Formula & Symmetry & Theory & Result \\
\hline
ordered MnCoNiIn0.5Ga0.5 & P-4m2 & r²SCAN & interband imaginary permittivity ε″ at 0.5 eV 16; interband imaginary permittivity ε″ at 0.75 eV 5.4; interband imaginary permittivity ε″ at 1 eV 6.6; interband imaginary permittivity ε″ at 1.25 eV 10; interband imaginary permittivity ε″ at 1.5 eV 14; interband imaginary permittivity ε″ at 2 eV 21 \\
Pb3MnCl8 & C222 & r2SCAN+U+rVV10 & n-type DOS effective mass 0.63 m0; effective density of states in the conduction band at 300 K 1.3e+19 cm⁻³; energy separation to the next conduction band of the same spin 0.16 eV; energy distance to the bottom of the conduction band of opposite spin 0.00 eV; effective mass of holes 0.49 m0; m*_DOS,h 0.69 m0 \\